| Compound | Space group | Method | Result |
|---|---|---|---|
| KNaGe2Cl6 | C2/c | hybrid DFT (HSE06) | calculated band gap 4.6 eV |
| CaRhF6 | R-3 | DFT (r2SCAN) | formation energy -2.7 eV per atom |
| GeS2 | I-42d | r2SCAN + SOC | valence spin splitting 2 meV; valence spin splitting coefficient α 0.09 eV Å; conduction spin splitting 11 meV |
| Y2Os2Ge2B | C2/m | DFT (r2SCAN) | resistivity times mean free path along worst axis 45.6 ×10⁻¹⁶ Ω m² |
| La2SnF8 | C2/m | DFT (r2SCAN) | volume 14 Å³ per atom |
| Na2CoSi4O10 | P-1 | r2SCAN+U | electron density of states mass 0.94 m_e; effective density of conduction states at 300 K 2.3e+19 per cm³; distance to the next conduction band of its spin 0.03 eV; distance to the conduction bottom of the other spin 0.05 eV; hole density of states mass 12 m_e; effective density of valence states at 300 K 1e+21 per cm³ |
| CaYPt2 | Amm2 | DFT (r2SCAN) | unscreened plasma energy of free electrons 4.25 eV; least unscreened plasma energy over polarisations 3.37 eV; lowest plasmon 10.35 eV; sunlight absorbed by an opaque piece 49 %; daylight through a 10 nm film 24 %; width of hyperbolic range 0.00 eV |
| BiMgIn2O6 | R3 | DFT (r2SCAN) | sizes of spin moments (with spin-orbit coupling, O) 0.12 μB |
| HgGa2Br8 | C2/m | r2SCAN+rVV10 | electron density of states mass 0.79 m_e; effective density of conduction states at 300 K 1.7e+19 per cm³; distance to the next conduction band 1.02 eV; hole mass 3.8 m_e; hole density of states mass 5.5 m_e; effective density of valence states at 300 K 3.2e+20 per cm³ |
| MgZn2IrO6 | R3 | hybrid DFT (HSE06) | calculated band gap 1.6 eV |
| Rb4SnO3 | Cc | r2SCAN+rVV10 shifted to the HSE06 gap | calculated onset above band gap 0.16 eV; onset of direct absorption at 10 per μm 3.10 eV; direct absorption at 589 nm 0.00 per μm; efficiency of an ideal solar cell 0.5 μm thick by direct absorption 6.5 % |
| Mn5VO8 | C2/m | r2SCAN+U | density 4.65 g/cm³ |
| PtTeICl | P21/m | DFT (r2SCAN) | r2SCAN gap without the coupling 0.39 eV |
| Co5Ni4Ir | P1 | DFT (r2SCAN) | resistivity times mean free path along worst axis 12.8 ×10⁻¹⁶ Ω m²; spin polarisation of current 64 % |
| LaPt3Zn2 | P6/mmm | DFT (r2SCAN) | calculated band gap with spin-orbit coupling 0.00 eV |
| UAu2Al | Pnma | DFT (r2SCAN) | largest spin moment within a sphere 2.56 μB; mean spin splitting in the top 1 eV of filled states 0.028 eV; mean spin splitting in the bottom 1 eV of empty states 0.053 eV; best other order less best altermagnet 7.3 meV per magnetic atom |